Relaxed structures from a DFT study of interstitial Cu at the P core of the Lomer edge dislocation in GaP (F-43m)

They can include metastable forms and reference structures, such as a clean host or a free molecule. Learned potentials proposed many of the starting structures, and made any amorphous part.

The defect in the dipole's cell (CuGa280P280, charge -1), relaxed in r2SCAN:
561
Lattice="19.1433 -19.3605 -1.9294 19.1434 19.3605 1.9258 0 0 15.4207" pbc="T T T"
P 33.236 -4.904 -0.074
Ga 19.492 -17.016 -0.002
P 17.437 -15.88 -0.002
P 21.431 -15.712 -0.002
Ga 19.668 -11.769 -0.002
Ga 23.524 -11.768 -0.003
Ga 15.913 -11.673 -0.001
Ga 12.153 -11.517 -0.001
P 21.602 -10.38 -0.002
P 25.516 -10.435 -0.003
P 10.213 -10.261 -0.001
P 14.08 -10.263 -0.001
P 17.826 -10.337 -0.002
Ga 8.285 -6.413 0
Ga 12.113 -6.415 -0.001
Ga 15.868 -6.313 -0.002
Ga 19.588 -6.223 -0.002
Ga 23.444 -6.209 -0.003
Ga 31.251 -6.214 -0.045
Ga 27.366 -6.133 -0.006
P 10.2 -5.161 -0.001
P 6.449 -5.021 0
P 13.952 -5.028 -0.002
P 17.652 -4.841 -0.002
P 21.462 -4.828 -0.002
P 25.344 -4.773 -0.003
P 29.323 -4.681 -0.006
Ga 9.007 -1.193 0
Ga 11.424 -1.197 0.001
Ga 5.358 -0.779 0.007
Ga 15.088 -0.793 -0.001
Ga 1.511 -0.652 0.02
Ga 18.943 -0.716 -0.001
Ga 22.826 -0.67 -0.001
Ga 26.773 -0.575 0
Ga 31.863 -0.624 0.004
Ga 35.614 -0.873 0.247
P 19.052 -18.39 1.853
Ga 17.596 -14.511 1.918
P 19.562 -13.131 1.929
P 23.479 -13.131 1.946
P 15.846 -12.997 1.925
Ga 10.206 -8.968 1.927
Ga 14.066 -8.97 1.926
Ga 17.823 -8.999 1.926
Ga 21.6 -8.995 1.927
Ga 25.491 -9.014 1.928
P 8.271 -7.706 1.927
P 12.139 -7.706 1.927
P 15.946 -7.628 1.926
P 19.688 -7.59 1.926
P 23.53 -7.61 1.926
P 27.416 -7.565 1.926
Ga 10.193 -3.881 1.927
Ga 6.55 -3.707 1.927
Ga 13.835 -3.722 1.927
Ga 33.215 -3.683 1.925
Ga 17.458 -3.484 1.926
Ga 21.277 -3.453 1.926
Ga 25.208 -3.374 1.925
Ga 29.313 -3.243 1.925
P 8.437 -2.425 1.927
P 11.96 -2.438 1.927
P 35.165 -2.444 1.924
P 4.887 -2.12 1.928
P 15.491 -2.131 1.926
P 19.278 -2.066 1.926
P 23.133 -2.034 1.926
P 31.469 -2.005 1.925
P 27.128 -1.934 1.925
Cu 37.006 0.13 1.925
Ga 7.911 1.844 1.927
Ga 12.564 1.831 1.927
Ga 3.977 2.047 1.928
Ga 16.534 2.01 1.926
Ga 34.576 2.03 1.924
Ga 20.392 2.058 1.926
Ga 24.178 2.121 1.926
Ga 31.029 2.548 1.925
Ga 27.697 2.587 1.925
P 10.238 2.99 1.927
P 14.434 3.326 1.927
P 6.064 3.356 1.927
P 18.378 3.438 1.926
P 22.195 3.492 1.926
P 32.996 3.728 1.925
P 25.755 3.782 1.925
P 29.377 4.105 1.925
Ga 8.28 7.415 1.926
Ga 12.151 7.407 1.925
Ga 16.068 7.549 1.926
Ga 19.904 7.587 1.926
Ga 23.65 7.692 1.925
Ga 27.415 7.852 1.925
P 10.209 8.87 1.923
P 14.067 8.891 1.925
P 17.966 8.966 1.926
P 21.737 9.025 1.925
P 25.482 9.1 1.926
Ga 16.07 13.119 1.916
Ga 19.947 13.135 1.923
Ga 23.667 13.065 1.929
P 18.054 14.502 1.915
P 21.874 14.531 1.93
Ga 21.488 -14.451 1.967
Ga 35.614 -0.874 3.602
P 17.37 -15.868 3.849
Ga 5.359 -0.778 3.848
Ga 1.511 -0.651 3.836
Ga 31.864 -0.623 3.846
P 3.589 0.695 3.846
P 33.946 0.733 3.843
P 28.208 1.301 3.846
P 30.449 1.266 3.848
Ga 33.061 5.07 3.841
Ga 29.362 5.358 3.849
P 31.3 6.556 3.85
Ga 19.245 -17.211 3.853
P 21.254 -15.847 3.87
Ga 19.662 -11.767 3.857
Ga 23.526 -11.763 3.873
Ga 15.911 -11.674 3.853
Ga 12.153 -11.518 3.851
P 21.599 -10.38 3.857
P 25.516 -10.431 3.864
P 10.213 -10.261 3.853
P 14.079 -10.264 3.854
P 17.822 -10.335 3.855
Ga 8.286 -6.413 3.854
Ga 12.113 -6.415 3.854
Ga 15.868 -6.313 3.854
Ga 19.587 -6.222 3.854
Ga 23.443 -6.207 3.854
Ga 31.25 -6.213 3.895
Ga 27.366 -6.132 3.857
P 10.2 -5.161 3.855
P 6.449 -5.021 3.854
P 13.951 -5.027 3.855
P 33.236 -4.903 3.923
P 17.652 -4.841 3.854
P 21.462 -4.827 3.854
P 25.344 -4.772 3.854
P 29.323 -4.68 3.857
Ga 9.007 -1.192 3.854
Ga 11.424 -1.197 3.854
Ga 15.088 -0.792 3.854
Ga 18.943 -0.715 3.854
Ga 22.826 -0.67 3.853
Ga 26.773 -0.575 3.851
P 7.46 0.527 3.85
P 12.991 0.512 3.854
P 16.895 0.663 3.854
P 20.768 0.712 3.853
P 24.65 0.785 3.853
Ga 10.226 4.453 3.857
Ga 6.186 4.733 3.861
Ga 14.272 4.709 3.855
Ga 18.167 4.805 3.854
Ga 21.979 4.852 3.854
Ga 25.66 5.097 3.855
P 8.273 5.978 3.858
P 12.179 5.966 3.856
P 16.158 6.153 3.855
P 20.019 6.219 3.854
P 23.723 6.369 3.855
P 27.427 6.566 3.852
Ga 10.196 10.305 3.855
Ga 14.06 10.319 3.855
Ga 17.953 10.357 3.854
Ga 21.729 10.366 3.854
Ga 25.484 10.396 3.853
P 16.011 11.728 3.855
P 23.603 11.74 3.853
P 12.113 11.761 3.855
P 19.859 11.766 3.854
Ga 18.141 15.864 3.854
Ga 22.017 15.909 3.854
P 20.173 17.327 3.854
P 35.528 -2.032 5.717
P 18.795 -18.618 5.752
Ga 17.587 -14.512 5.777
Ga 21.433 -14.516 5.799
P 23.435 -13.169 5.791
P 19.551 -13.136 5.783
P 15.839 -12.997 5.781
Ga 10.207 -8.97 5.782
Ga 14.065 -8.971 5.781
Ga 17.821 -8.997 5.782
Ga 21.597 -8.992 5.783
Ga 25.493 -9.009 5.788
P 8.272 -7.706 5.782
P 12.139 -7.706 5.781
P 15.944 -7.627 5.782
P 19.686 -7.588 5.782
P 23.529 -7.608 5.783
P 27.419 -7.563 5.787
Ga 10.202 -3.881 5.782
Ga 6.568 -3.711 5.782
Ga 13.836 -3.719 5.783
Ga 17.462 -3.484 5.781
Ga 21.283 -3.452 5.781
Ga 25.222 -3.372 5.779
Ga 33.463 -3.396 5.773
Ga 29.347 -3.242 5.78
P 8.448 -2.427 5.781
P 11.962 -2.433 5.784
P 4.914 -2.12 5.774
P 15.494 -2.13 5.781
P 19.282 -2.066 5.781
P 23.141 -2.033 5.78
P 31.529 -1.954 5.786
P 27.15 -1.93 5.778
Ga 7.874 1.837 5.783
Ga 12.558 1.83 5.782
Ga 3.911 2.032 5.78
Ga 16.532 2.01 5.781
Ga 20.391 2.058 5.781
Ga 24.178 2.118 5.781
Ga 34.543 2.07 5.753
Ga 27.702 2.575 5.779
Ga 31.013 2.551 5.765
P 10.221 2.985 5.784
P 6.015 3.345 5.784
P 14.43 3.325 5.782
P 18.377 3.437 5.782
P 22.195 3.491 5.782
P 32.964 3.742 5.768
P 25.759 3.773 5.782
P 29.365 4.108 5.776
Ga 8.278 7.416 5.789
Ga 12.15 7.408 5.785
Ga 16.068 7.549 5.783
Ga 19.904 7.587 5.782
Ga 23.649 7.693 5.782
Ga 27.415 7.851 5.779
P 10.208 8.87 5.788
P 14.066 8.891 5.785
P 17.965 8.966 5.783
P 21.737 9.026 5.782
P 25.482 9.1 5.78
Ga 16.07 13.119 5.793
Ga 19.947 13.136 5.784
Ga 23.667 13.065 5.778
P 18.054 14.503 5.793
P 21.874 14.531 5.778
Ga 19.171 -17.302 7.709
P 17.367 -15.867 7.709
P 21.192 -15.902 7.708
Ga 19.658 -11.769 7.709
Ga 23.515 -11.777 7.709
Ga 15.908 -11.675 7.709
Ga 12.153 -11.522 7.709
P 21.596 -10.382 7.709
P 25.508 -10.44 7.71
P 10.214 -10.263 7.709
P 14.077 -10.264 7.709
P 17.819 -10.336 7.709
Ga 8.291 -6.415 7.71
Ga 12.116 -6.416 7.71
Ga 15.869 -6.312 7.71
Ga 19.59 -6.219 7.709
Ga 23.451 -6.204 7.708
Ga 27.384 -6.124 7.709
Ga 31.321 -6.141 7.711
P 10.204 -5.161 7.71
P 6.456 -5.021 7.71
P 13.953 -5.026 7.71
P 17.654 -4.84 7.709
P 21.467 -4.825 7.709
P 25.357 -4.769 7.708
P 33.342 -4.783 7.711
P 29.351 -4.665 7.711
Ga 8.993 -1.188 7.709
Ga 11.415 -1.191 7.709
Ga 5.316 -0.785 7.705
Ga 15.088 -0.792 7.709
Ga 1.458 -0.702 7.698
Ga 18.946 -0.716 7.709
Ga 22.833 -0.67 7.708
Ga 35.873 -0.672 7.666
Ga 26.787 -0.579 7.707
Ga 31.919 -0.588 7.703
P 7.425 0.518 7.707
P 12.989 0.512 7.709
P 3.518 0.679 7.704
P 16.896 0.662 7.708
P 20.772 0.711 7.708
P 24.659 0.783 7.708
P 34.043 0.775 7.704
P 28.235 1.291 7.706
P 30.476 1.287 7.705
Ga 10.215 4.449 7.713
Ga 6.162 4.722 7.714
Ga 14.269 4.708 7.71
Ga 18.167 4.804 7.71
Ga 21.979 4.851 7.709
Ga 25.662 5.093 7.709
Ga 33.055 5.072 7.697
Ga 29.359 5.357 7.703
P 8.257 5.97 7.714
P 12.173 5.962 7.712
P 16.157 6.152 7.71
P 20.019 6.218 7.71
P 23.724 6.367 7.71
P 27.425 6.567 7.707
P 31.295 6.557 7.704
Ga 10.19 10.295 7.729
Ga 14.067 10.314 7.719
Ga 17.958 10.353 7.714
Ga 21.731 10.367 7.71
Ga 25.485 10.397 7.708
P 12.109 11.739 7.745
P 16.019 11.724 7.722
P 23.605 11.743 7.706
P 19.862 11.767 7.713
Ga 18.25 15.923 7.689
Ga 22.07 15.902 7.699
P 20.255 17.329 7.681
Ga 17.587 -14.511 9.64
Ga 21.432 -14.517 9.618
P 23.434 -13.171 9.626
P 19.55 -13.136 9.634
P 15.839 -12.997 9.637
Ga 10.208 -8.97 9.637
Ga 14.067 -8.971 9.637
Ga 17.823 -8.997 9.636
Ga 21.6 -8.991 9.634
Ga 25.499 -9.008 9.631
P 8.274 -7.707 9.637
P 12.14 -7.706 9.637
P 15.945 -7.627 9.636
P 19.689 -7.588 9.635
P 23.534 -7.607 9.634
P 27.427 -7.558 9.633
Ga 10.203 -3.881 9.637
Ga 6.57 -3.71 9.637
Ga 13.835 -3.717 9.637
Ga 17.463 -3.484 9.636
Ga 21.286 -3.451 9.636
Ga 25.227 -3.372 9.636
Ga 33.49 -3.378 9.635
Ga 29.361 -3.23 9.636
P 8.449 -2.427 9.637
P 11.96 -2.429 9.637
P 4.914 -2.121 9.638
P 15.494 -2.13 9.637
P 19.283 -2.066 9.636
P 23.145 -2.033 9.636
P 35.564 -2.019 9.635
P 27.157 -1.93 9.636
P 31.553 -1.937 9.636
Ga 7.853 1.83 9.637
Ga 12.555 1.828 9.637
Ga 3.881 2.018 9.638
Ga 16.532 2.008 9.636
Ga 20.393 2.056 9.636
Ga 24.179 2.116 9.636
Ga 34.535 2.106 9.635
Ga 27.707 2.57 9.636
Ga 31.007 2.566 9.636
P 10.211 2.979 9.637
P 5.99 3.334 9.637
P 14.429 3.322 9.636
P 18.378 3.435 9.636
P 22.197 3.489 9.636
P 25.763 3.768 9.636
P 32.951 3.761 9.635
P 29.357 4.115 9.636
Ga 8.27 7.409 9.643
Ga 12.15 7.404 9.641
Ga 16.071 7.546 9.64
Ga 19.907 7.586 9.638
Ga 23.651 7.693 9.637
Ga 27.415 7.851 9.636
P 10.204 8.861 9.649
P 14.069 8.887 9.644
P 17.969 8.964 9.641
P 21.739 9.026 9.638
P 25.483 9.101 9.636
Ga 23.676 13.063 9.633
Ga 16.109 13.15 9.636
Ga 19.958 13.151 9.633
P 18.083 14.546 9.629
P 21.891 14.537 9.63
P 18.795 -18.618 9.665
P 21.253 -15.848 11.547
Ga 23.526 -11.764 11.543
Ga 19.244 -17.212 11.565
P 17.37 -15.868 11.569
Ga 19.662 -11.768 11.56
Ga 15.912 -11.674 11.566
Ga 12.153 -11.518 11.568
P 21.6 -10.38 11.559
P 25.517 -10.433 11.551
P 10.213 -10.261 11.566
P 14.079 -10.264 11.565
P 17.822 -10.336 11.562
Ga 8.291 -6.414 11.565
Ga 12.116 -6.416 11.565
Ga 15.87 -6.313 11.564
Ga 19.591 -6.221 11.563
Ga 23.451 -6.206 11.562
Ga 27.382 -6.128 11.561
Ga 31.32 -6.142 11.559
P 10.204 -5.161 11.564
P 6.456 -5.021 11.565
P 13.954 -5.027 11.564
P 17.655 -4.841 11.564
P 21.468 -4.827 11.563
P 25.357 -4.77 11.563
P 33.342 -4.783 11.559
P 29.35 -4.667 11.56
Ga 8.993 -1.188 11.565
Ga 11.415 -1.191 11.566
Ga 5.316 -0.785 11.57
Ga 15.088 -0.793 11.564
Ga 1.458 -0.702 11.579
Ga 18.946 -0.716 11.564
Ga 22.833 -0.671 11.564
Ga 35.874 -0.673 11.603
Ga 26.787 -0.579 11.565
Ga 31.919 -0.588 11.568
P 7.425 0.518 11.568
P 12.989 0.512 11.565
P 3.518 0.678 11.572
P 16.896 0.662 11.564
P 20.772 0.71 11.564
P 24.659 0.783 11.564
P 34.043 0.775 11.566
P 28.235 1.291 11.566
P 30.476 1.287 11.566
Ga 10.214 4.444 11.563
Ga 6.159 4.718 11.561
Ga 14.269 4.704 11.564
Ga 18.168 4.801 11.564
Ga 21.981 4.85 11.564
Ga 25.663 5.092 11.562
Ga 33.055 5.072 11.574
Ga 29.359 5.357 11.568
P 8.253 5.961 11.562
P 12.173 5.957 11.564
P 16.158 6.147 11.564
P 20.021 6.216 11.564
P 23.725 6.366 11.563
P 27.425 6.568 11.565
P 31.295 6.558 11.566
Ga 10.21 10.319 11.563
Ga 14.08 10.328 11.564
Ga 17.963 10.362 11.564
Ga 21.731 10.373 11.563
Ga 25.486 10.397 11.563
P 16.031 11.744 11.564
P 23.607 11.745 11.563
P 12.142 11.783 11.564
P 19.865 11.78 11.564
Ga 18.27 15.915 11.564
Ga 22.082 15.891 11.564
P 20.266 17.314 11.564
Ga 21.488 -14.451 13.449
Ga 17.596 -14.511 13.499
P 19.562 -13.131 13.488
P 23.479 -13.132 13.47
P 15.846 -12.997 13.493
Ga 10.207 -8.967 13.493
Ga 14.067 -8.97 13.492
Ga 17.824 -8.999 13.491
Ga 21.6 -8.995 13.488
Ga 25.491 -9.015 13.486
P 8.271 -7.705 13.493
P 12.14 -7.706 13.492
P 15.946 -7.628 13.491
P 19.689 -7.59 13.491
P 23.531 -7.61 13.489
P 27.418 -7.567 13.486
Ga 10.202 -3.881 13.492
Ga 6.568 -3.711 13.493
Ga 13.836 -3.719 13.491
Ga 17.462 -3.484 13.491
Ga 21.283 -3.453 13.491
Ga 25.222 -3.373 13.492
Ga 33.463 -3.397 13.498
Ga 29.346 -3.243 13.491
P 8.448 -2.427 13.493
P 11.962 -2.433 13.491
P 4.914 -2.12 13.502
P 15.494 -2.13 13.492
P 19.282 -2.066 13.492
P 23.142 -2.033 13.492
P 31.529 -1.955 13.485
P 27.15 -1.931 13.493
Ga 7.872 1.835 13.493
Ga 12.558 1.828 13.492
Ga 3.91 2.031 13.496
Ga 16.533 2.008 13.492
Ga 20.392 2.057 13.491
Ga 24.178 2.118 13.491
Ga 34.543 2.07 13.516
Ga 27.703 2.575 13.493
Ga 31.013 2.551 13.506
P 10.22 2.982 13.491
P 6.013 3.343 13.491
P 14.431 3.323 13.493
P 18.378 3.435 13.492
P 22.196 3.49 13.492
P 32.964 3.742 13.502
P 25.76 3.772 13.49
P 29.365 4.108 13.495
Ga 8.275 7.41 13.482
Ga 12.152 7.404 13.487
Ga 16.072 7.546 13.489
Ga 19.907 7.586 13.49
Ga 23.65 7.693 13.489
Ga 27.415 7.852 13.492
P 10.207 8.862 13.478
P 14.071 8.887 13.485
P 17.969 8.964 13.488
P 21.739 9.027 13.489
P 25.482 9.102 13.492
Ga 16.109 13.15 13.493
Ga 23.676 13.063 13.494
Ga 19.957 13.151 13.495
P 18.082 14.546 13.5
P 21.891 14.537 13.498
P 19.05 -18.392 13.565
P 35.528 -2.032 13.553
P 7.46 0.526 15.425
P 12.991 0.511 15.42
P 3.588 0.694 15.43
P 16.895 0.662 15.419
P 20.768 0.711 15.419
P 33.945 0.734 15.426
P 24.65 0.784 15.42
P 28.208 1.3 15.425
P 30.449 1.266 15.423
Ga 10.226 4.452 15.416
Ga 6.186 4.732 15.414
Ga 14.273 4.708 15.419
Ga 18.168 4.804 15.419
Ga 21.979 4.852 15.419
Ga 25.66 5.097 15.416
Ga 33.061 5.07 15.429
Ga 29.362 5.358 15.422
P 8.273 5.977 15.415
P 12.18 5.965 15.417
P 16.159 6.153 15.419
P 20.02 6.219 15.419
P 23.723 6.369 15.417
P 27.427 6.567 15.419
P 31.3 6.556 15.421
Ga 10.19 10.294 15.401
Ga 14.067 10.313 15.411
Ga 17.958 10.353 15.415
Ga 21.731 10.367 15.417
Ga 25.484 10.398 15.42
P 12.109 11.738 15.385
P 16.019 11.723 15.407
P 23.604 11.743 15.421
P 19.862 11.767 15.415
Ga 18.25 15.923 15.44
Ga 22.07 15.902 15.43
P 20.254 17.329 15.447
